Computed values

OFR2 predicts that LaSr3Pd [I4mm] has a computed electronic band gap of 0.00 eV.
HSE06 gives LiBa2CuAs2 [P-6m2] (lattice fixed to that of LiBa2CuP2) a computed electronic band gap of 0.91 eV.
PBE0 predicts that Rb2CuAuCl2Br4 [I4/mmm] has a computed electronic band gap of 1.79 eV.
HSE06 gives 2H-WTe2 (ε_[11-20] = +1.5%, uniaxial) a computed electronic band gap of 1.23 eV. In experiments on WTe2 (1T'), the band gap is 0.06 eV (monolayer, film, epitaxial, approximate, spin-orbit gap, STS and ARPES).
HSE06 gives Zr2BiSb3 [Fmm2] a computed electronic band gap of 0.00 eV.
HSE06 predicts that SrCaCo4As4 [I422] has a computed electronic band gap of 0.00 eV.
HISS gives Lu2Zn3Si [Fmmm] a computed electronic band gap of 0.00 eV.
HSE06 predicts that CoPt4Cu3 [I4/mmm] has a computed electronic band gap of 0.00 eV.
HISS predicts that Fe7Ni2 [P-31m] has a computed electronic band gap of 0.00 eV.
HISS predicts that Ti5Al2C3 [R-3m] (ε_[11-20] = +2%, uniaxial) has a computed electronic band gap of 0.00 eV.
HSE06 predicts that ordered BaZnSe1.5S0.5 [C2/m] has a computed electronic band gap of 2.80 eV.
GW (G0W0 from r2SCAN) gives Cd5ZnSSe5 [P3m1] (-3% biaxial strain in the (0001) plane, other dimensions held) a computed electronic band gap of 1.63 eV.
rMS-RPBEl predicts that Ti2Co3Si [P63/mmc] has a computed electronic band gap of 0.00 eV.
HSE06 gives 4H-ZnS [P6_3mc] (ε_[1-100] = -2%, uniaxial) a computed electronic band gap of 3.29 eV. Measurements on unstrained ZnS (4H, P63mc) find a band gap of 3.85 eV.
r2SCANh gives C4H5BrN2O [P-1] (-1% biaxial strain in the (001) plane) a computed electronic band gap of 4.94 eV.
HSE06 predicts that MoRhCoCu [F-43m] (remark: not the ground state) has a computed electronic band gap of 0.00 eV.
HSE06 predicts that CoNi3Si4 [R3] has a computed electronic band gap of 0.00 eV.
SG4 gives Sc4PtNi2Al [R-3m] (-0.5% biaxial strain in the (0001) plane) a computed electronic band gap of 0.00 eV.
PBEsol gives MnP-type PdSi [Pnma] (+2.25% uniaxial strain along [010]) a computed electronic band gap of 0.00 eV. Measurements on unstrained PdSi (B31, Pnma) find a band gap of 0 eV (a metal, no gap).
HSE06+D3 predicts that TiSHBr [R3m] has a computed electronic band gap of 1.90 eV.
GLLB-SC predicts that SnPt2S4Se2 [P3m1] has a computed electronic band gap of 1.17 eV.
PBEsol gives CuSi2 [Fm-3m] a computed electronic band gap of 0.00 eV.
rVV10 gives La3Te4 [R-3m] (on the lattice of La3Se4) a computed electronic band gap of 0.00 eV.
HSEsol gives TiCrP [P-62m] (+2.4% biaxial strain in the (0001) plane) a computed electronic band gap of 0.00 eV.
MN15-L gives ScNiGa [P-62m] a computed electronic band gap of 0.00 eV.
SCAN gives Fe3InSn2 [P6/mmm] (remark: not the ground state) a computed electronic band gap of 0.00 eV.
PBEsol predicts that Zr3Ti3Sn2Si [P-62m] has a computed electronic band gap of 0.00 eV.
LDA predicts that Ag2CuSbSe4 [Fmm2] has a computed electronic band gap of 0.00 eV.
HSE06 gives Ba2ZrSTe2Se [Immm] a computed electronic band gap of 0.66 eV.
GW (G0W0 from r2SCAN) predicts that AgSnCl3 [P1] has a computed electronic band gap of 4.44 eV.
PBE0 predicts that ordered KCaAs0.25P0.75 [Amm2] has a computed electronic band gap of 2.91 eV.
HSE06 gives InBiSe2 [R3m] (+1% uniaxial strain along [1-100]) a computed electronic band gap of 0.61 eV.